Relaxed structures from a DFT study of an N vacancy near the interface of amorphous Al2O3 on amorphous Si3N4

They can include metastable forms and reference structures, such as a clean host or a free molecule. Learned potentials proposed many of the starting structures, and made any amorphous part.

A periodic cell (Al104N143O156Si108, charge -1), relaxed in HSE06:
511
Lattice="11 11 0 -11 11 0 0 0 22.616" pbc="T T T"
Al -1.654 5.533 0.038
Si 1.019 6.572 0.041
Si 0.87 17.2 0.147
O 0.199 4.96 0.24
Si -5.175 12.153 0.238
Si 5.861 12.174 0.233
N -4.324 13.656 0.242
N 6.675 13.702 0.23
O 0.108 15.735 0.228
N 4.574 4.749 0.253
N 4.478 15.83 0.301
N -0.254 2.014 0.429
O -0.363 7.444 0.365
N 0.111 10.183 0.436
N -0.267 12.886 0.41
O 0.034 18.553 0.488
N 0.126 21.289 0.451
Si -0.989 8.925 0.688
Si 5.995 15.234 0.73
Si -0.844 19.918 0.714
N 2.279 3.354 0.85
Al 1.992 9.772 0.796
Al -8.993 9.957 0.776
N 2.255 14.192 0.815
Si -4.961 15.17 0.783
Al -2.246 2.411 0.952
Al -2.228 13.344 0.957
O -2.421 11.539 1.115
O 8.625 11.589 1.111
Si 3.159 12.71 1.08
Si -7.837 12.839 1.087
N 2.175 17.027 1.2
Si 3.08 7.046 1.303
N 1.979 11.539 1.312
N -9.033 11.689 1.335
Si 3.117 15.596 1.307
Si 3.234 4.735 1.36
N -4.141 9.127 1.409
N 6.927 9.143 1.382
Si 3.284 18.314 1.415
Si 0.296 0.723 1.52
Si 0.313 11.612 1.502
N -2.219 6.024 1.715
N -2.21 17.044 1.669
N -4.965 11.565 1.812
N 6.085 11.59 1.81
N -8.52 8.702 2.018
Si -3.533 10.694 2.001
Si 7.513 10.714 1.979
N 2.403 8.497 2.063
N -4.594 4.673 2.331
N 4.688 6.983 2.305
N -1.54 8.983 2.267
N -1.463 19.986 2.273
N -6.341 6.995 2.414
N -4.541 15.656 2.354
Si 5.815 8.323 2.458
Si -2.354 7.473 2.644
Si -5.165 8.329 2.553
N 4.022 12.844 2.557
N -6.954 12.907 2.559
Si -2.374 18.512 2.605
N -2.189 3.17 2.692
Si -2.888 4.742 2.663
N -2.157 14.154 2.677
Si -2.833 15.741 2.668
N 4.786 9.572 3.048
Si 4.883 11.368 3.027
N 3.653 15.467 2.993
N 3.726 4.505 3.05
N -0.086 11.297 3.135
Si -6.146 11.401 3.061
N -0.066 0.341 3.151
Si 5.133 5.509 3.168
N -6.173 9.576 3.163
Si 5.077 16.443 3.167
N 7.064 7.498 3.325
N -3.923 7.459 3.356
Si 3.165 9.203 3.433
Si -7.814 9.281 3.466
Si -1.322 10.126 3.588
Si 9.712 10.14 3.584
N -2.926 10.782 3.642
N 8.105 10.787 3.631
Si 3.36 13.913 3.72
Si -7.605 13.96 3.741
N 2.821 10.893 3.871
N -8.127 10.961 3.893
N 1.702 2.525 3.989
Si 1.327 11.808 4.045
Si -9.649 11.856 4.048
N 1.676 13.483 3.978
N 0.357 4.941 4.132
N -1.522 7.219 4.069
N 0.357 15.932 4.144
N -1.596 18.197 4.066
Si -2.151 3.118 4.439
Si -2.138 14.1 4.434
N -2.591 4.971 4.461
N 5.604 11.683 4.54
N -2.558 15.953 4.454
N -5.396 11.727 4.553
Si -0.865 5.822 4.7
Si -3.778 6.419 4.72
Si -0.869 16.816 4.694
Si -3.732 17.468 4.692
N -5.318 5.627 4.791
N -5.27 16.672 4.795
Si 0.71 3.582 4.981
Si -3.793 11.441 4.976
Si 7.218 11.436 4.961
Si 0.705 14.561 4.974
N -8.258 8.803 5.122
N 2.769 8.767 5.12
N -0.979 9.505 5.164
N -0.948 20.503 5.154
N -3.316 13.189 5.295
N 7.675 13.19 5.29
N 4.023 13.774 5.347
N -6.97 13.79 5.371
N -0.77 2.814 5.5
N -0.767 13.787 5.497
Si -1.677 7.975 5.608
Si -8.268 10.501 5.591
Si 2.721 10.466 5.568
Si -1.676 18.989 5.601
N -9.819 11.244 5.672
N 1.169 11.22 5.677
Si -6.103 12.394 5.909
Si 4.889 12.369 5.887
N -3.378 7.464 6.006
N -3.368 18.491 6.004
N -0.751 6.68 6.227
N -0.741 17.696 6.206
N -3.795 10.307 6.343
N 7.218 10.318 6.339
Si -0.108 21.421 6.345
Si 5.216 5.531 6.412
Si -0.121 10.41 6.352
Si 5.191 16.516 6.416
N 1.499 3.735 6.521
Si 2.96 7.82 6.491
N 1.495 14.717 6.512
Si 2.947 18.832 6.483
N -7.177 11.277 6.627
N 3.806 11.264 6.607
Si 3.17 3.445 6.703
N -6.381 7.227 6.718
N 4.636 7.233 6.731
Si 3.165 14.426 6.689
Si -3.814 13.905 6.809
Si 7.173 13.896 6.807
N 9.756 11.511 7.04
N 3.801 4.956 7.056
Si -3.821 8.667 7.084
Si 7.184 8.682 7.088
N -1.253 11.5 7.054
N 3.781 15.941 7.053
Si -0.961 2.177 7.165
N 1.85 6.726 7.249
N -4.944 12.639 7.188
N 6.04 12.632 7.177
Si -0.961 13.165 7.167
N 1.846 17.728 7.236
N -4.71 15.378 7.263
N 6.276 15.374 7.26
Si -2.632 10.689 7.539
Si 8.379 10.701 7.535
Si 0.17 6.501 7.582
N 0.45 9.412 7.619
Si 0.166 17.503 7.569
N 0.458 20.426 7.616
N -2.212 8.991 7.664
N 8.798 9.004 7.661
N -2.382 2.872 7.821
N -7.806 8.976 7.84
N 3.195 8.973 7.847
N -2.373 13.877 7.824
Si 0.883 3.924 8.142
N -7.506 13.522 8.132
N 3.488 13.512 8.123
Si 0.878 14.918 8.133
Si 2.947 5.832 8.248
Si -6.443 7.989 8.238
Si 4.565 7.996 8.247
Si -7.468 11.83 8.222
Si 3.524 11.817 8.206
Si 2.934 16.828 8.241
N 0.257 2.38 8.475
N -0.303 5.066 8.481
N 0.254 13.376 8.475
N -0.304 16.07 8.468
N -4.819 8.423 8.557
N 6.189 8.436 8.565
Si -0.836 8.854 8.615
Si -9.168 9.648 8.63
Si 1.827 9.64 8.629
Si -0.829 19.861 8.61
N -8.948 11.316 8.822
N 2.045 11.31 8.818
Si -4.73 12.112 8.823
Si 6.262 12.106 8.813
N -0.324 7.362 8.98
N -3.384 11.04 9.045
N 7.62 11.046 9.041
Si -4.959 15.061 9.03
Si 6.033 15.058 9.029
N -0.321 18.365 8.967
N 2.156 4.595 9.078
N 2.147 15.59 9.073
N 3.834 6.877 9.396
N -6.225 11.478 9.374
N 4.769 11.468 9.364
N 3.824 17.874 9.388
Si -2.715 3.239 9.478
Si -2.706 14.245 9.48
Si 3.266 3.423 9.598
N -3.502 4.805 9.586
N -4.293 13.549 9.574
N 6.696 13.544 9.564
Si 3.261 14.418 9.588
N -3.495 15.81 9.588
Si 1.188 1.532 9.678
Si 1.187 12.528 9.677
Si -0.411 17.031 9.949
Si -0.415 6.026 9.958
N -1.08 9.791 9.965
N -6.328 15.302 10.006
N 4.664 15.3 10.003
N -1.079 20.79 9.966
Si -4.805 8.435 10.291
Si 6.197 8.441 10.298
N 1.61 9.141 10.265
N 1.61 20.143 10.262
Si -2.612 10.326 10.429
Si 8.39 10.328 10.427
N 2.338 2.444 10.633
N 2.338 13.441 10.629
Al -7.927 8.115 10.694
Al 3.074 8.114 10.697
N -1.656 3.069 10.819
O -4.7 6.745 10.842
O 6.307 6.751 10.846
N -6.295 9.1 10.844
N -1.648 14.072 10.82
Si -3.335 5.734 10.905
O -1.785 6.175 10.926
N 4.705 9.102 10.85
Si -6.412 10.845 10.94
Si 4.583 10.847 10.937
Si -3.328 16.741 10.905
O -1.779 17.185 10.92
N 0.276 0.83 10.97
Al 4.576 5.806 11.037
Si 0.303 10.042 10.95
N 0.276 11.83 10.975
Al 4.568 16.803 11.035
Si 0.304 21.043 10.95
O 0.718 5.913 11.074
O 0.719 16.92 11.069
N -3.521 9.046 11.193
N 7.481 9.053 11.202
Si -1.156 1.597 11.559
Si -1.157 12.598 11.563
N -2.343 11.43 11.666
N 8.658 11.43 11.665
O 3.442 6.897 11.944
O -7.737 11.102 11.923
O 3.261 11.107 11.927
O 3.436 17.898 11.942
N -5.318 11.431 12.119
N 5.679 11.431 12.115
Al -8.339 12.753 12.308
Al 2.657 12.76 12.309
Al -1.768 4 12.423
O -3.332 4.973 12.442
O -0.017 9.574 12.418
Al -1.763 15.003 12.422
O -3.323 15.983 12.444
O -0.014 20.575 12.418
O 4.975 5.171 12.802
Al 0.949 5.801 12.771
O 4.966 16.179 12.808
Al 0.947 16.805 12.768
Al -3.642 11.31 12.885
Al 7.354 11.3 12.879
Al -3.694 8.467 12.971
Al 7.308 8.466 12.98
O -7.006 13.767 13.083
O 3.994 13.77 13.085
O -1.173 2.319 13.171
O -1.188 13.325 13.178
O 1.999 4.444 13.348
O -0.424 4.701 13.256
O -0.422 15.704 13.258
Al -6.251 10.232 13.387
Al 4.744 10.237 13.384
Al -5.654 12.749 13.431
Al 5.348 12.75 13.429
O 1.999 15.453 13.354
Al -6.689 7.247 13.469
O -4.829 7.243 13.471
O 6.17 7.244 13.474
Al 4.309 7.254 13.47
O 1.437 1.696 13.7
O 1.145 7.195 13.708
Al -1.062 9.729 13.713
O 1.436 12.714 13.707
O 1.131 18.192 13.72
Al -1.062 20.724 13.711
Al -4.499 5.494 13.825
O -2.121 8.277 13.797
Al -4.501 16.496 13.822
O -2.121 19.272 13.814
Al 0.644 3.355 13.899
Al 3.692 4.408 13.94
O -7.063 8.854 13.905
O 3.934 8.86 13.904
O -4.377 9.853 13.885
O 6.619 9.851 13.891
O -3.92 12.78 13.916
O 7.082 12.77 13.91
Al 0.646 14.372 13.923
Al 3.69 15.409 13.946
O -2.253 10.915 14.249
O 8.744 10.905 14.247
O -6.529 11.58 14.471
O 4.482 11.582 14.476
O 3.829 6.17 14.775
Al -2.197 12.72 14.835
Al 8.793 12.701 14.828
O 3.818 17.174 14.782
O 0.29 9.873 14.874
O 0.28 20.867 14.881
Al 0.895 8.209 15.014
Al -10.003 11.539 15.05
Al 1.003 11.543 15.049
Al 0.883 19.204 15.026
O -3.132 5.978 15.074
O -3.131 16.981 15.087
O -5.033 15.293 15.154
O 5.972 15.29 15.156
Al -2.183 7.429 15.394
Al -2.182 18.431 15.417
O -2.261 3.405 15.45
O -2.247 14.433 15.482
Al -3.525 10.274 15.55
Al 7.471 10.266 15.56
O -0.503 1.252 15.712
O 0.577 3.526 15.671
O 3.403 3.69 15.662
O -0.494 12.266 15.703
O 0.567 14.569 15.696
O 3.397 14.693 15.665
O -0.474 7.419 15.934
O -0.47 18.409 15.967
O -8.668 11.136 16.111
O 2.345 11.137 16.102
Al -3.501 4.587 16.195
Al 3.098 6.76 16.233
O 2.216 8.29 16.183
Al -6.738 11.266 16.194
Al 4.271 11.269 16.201
Al -3.526 15.582 16.19
Al 3.096 17.77 16.239
O 2.196 19.291 16.202
O -2.902 8.776 16.321
O 8.106 8.78 16.346
O -4.966 10.708 16.418
O 6.034 10.698 16.437
O -2.836 11.884 16.42
O 8.164 11.865 16.425
O 1.739 5.676 16.522
Al -6.038 14.477 16.513
Al 4.967 14.481 16.507
Al -0.93 3.543 16.596
Al -0.928 14.586 16.643
O 1.749 16.688 16.59
Al 1.978 3.934 16.679
Al 1.987 14.937 16.705
O -6.116 12.773 16.867
O 4.898 12.776 16.869
Al 0.14 6.259 17.118
O -1.237 5.163 17.208
Al 0.168 17.296 17.188
Al -8.67 9.731 17.273
Al 2.343 9.727 17.254
Al -4.388 12.314 17.282
Al 6.621 12.313 17.293
O -1.217 16.199 17.323
Al -1.088 11.829 17.351
Al 9.908 11.814 17.364
O -4.181 14.204 17.355
O 6.832 14.203 17.362
O -4.228 5.681 17.55
O 4.151 6.817 17.639
O -7.016 10.127 17.587
O 3.986 10.139 17.606
O -4.201 16.684 17.56
O 4.131 17.829 17.652
O -1.419 2.498 17.944
O -1.442 10.206 18.018
O -1.411 13.507 17.958
O 9.554 10.207 18.078
O -6.444 15.155 18.105
O 4.542 15.151 18.098
Al -5.169 6.981 18.222
Al 5.846 6.979 18.224
Al -2.807 8.966 18.204
Al 8.195 8.976 18.246
O 1.487 3.452 18.31
O -4.665 8.62 18.277
O 6.354 8.62 18.312
O 1.504 14.426 18.323
O 0.472 0.834 18.379
O 0.472 11.83 18.372
O 1.307 9.294 18.555
O 1.33 20.296 18.608
O 0.816 6.456 18.704
Al -5.596 10.112 18.651
Al 5.409 10.111 18.672
Al 6.294 15.34 18.75
O -2.079 7.436 18.822
O -4.323 11.41 18.834
O 6.706 11.404 18.85
Al -4.691 15.343 18.753
O 0.814 17.453 18.802
O -2.044 18.456 18.839
Al 3.66 6.26 19.302
Al -0.056 10.298 19.254
Al 3.642 17.238 19.297
Al -0.033 21.313 19.304
Al 1.469 1.953 19.431
Al 1.488 12.909 19.439
Al -1.821 16.784 19.401
Al -1.818 3.19 19.484
Al -1.864 5.813 19.475
Al -1.789 14.16 19.525
O -3.101 4.508 19.598
O -3.081 15.479 19.601
O -0.678 4.513 19.71
O -7.747 12.837 19.709
O 3.273 12.796 19.717
Al -6.981 14.409 19.683
Al 4.029 14.374 19.678
O -5.649 6.176 19.82
O 5.375 6.171 19.825
Al 1.238 7.843 19.765
O -0.656 15.484 19.759
Al 1.085 4.851 19.869
O 3.058 7.771 19.935
Al 1.101 15.803 19.927
Al 1.257 18.832 19.857
O 2.935 4.831 19.967
O -3.004 9.48 19.997
O 2.943 15.8 19.981
O 3.064 18.74 19.998
O 7.99 9.467 20.104
O 4.516 10.143 20.194
O -6.511 10.193 20.165
O -5.292 14.445 20.207
O 5.712 14.44 20.198
Al -3.115 11.295 20.293
Al 7.898 11.343 20.326
O -0.174 8.798 20.352
O -1.209 11.271 20.447
O -2.892 13.091 20.352
O 8.135 13.152 20.404
O -0.143 19.797 20.405
O 9.788 11.285 20.473
Al -1.83 8.217 20.602
Al -1.792 19.199 20.619
O 1.428 11.507 20.711
O -9.602 11.587 20.721
O 1.027 3.239 20.945
O 1.028 14.136 20.924
O 1.065 6.387 21.02
Al 3.339 11.327 21.003
Al -7.679 11.394 20.983
O -1.914 6.482 21.128
O -1.906 17.463 21.101
Al 4.078 8.648 21.202
Al -6.925 8.723 21.184
Al -3.767 14.417 21.232
O 1.129 17.311 21.154
Al 7.266 14.563 21.265
O -5.131 8.123 21.455
O 5.881 8.091 21.536
Al -0.07 0.594 21.718
Al -0.048 11.481 21.694
Al -5.692 6.321 21.842
O -4.289 11.069 21.789
O 6.76 11.089 21.799
Al 5.333 6.295 21.898
O -8.119 9.814 21.914
O 2.916 9.742 21.954
O -4.261 5.221 22.146
O -2.232 8.922 22.229
Al -4.029 9.262 22.219
Al 7.056 9.258 22.174
O -4.126 16.243 22.216
O -2.137 3.842 22.33
O -2.18 14.726 22.265
O -2.117 19.804 22.29
O 3.847 7.263 22.404
N 4.208 12.229 22.414
N -6.821 12.285 22.411
O -7.106 7.451 22.493
Al -2.259 16.477 22.534
Si 0.804 3.383 22.606
Si 0.772 14.235 22.583
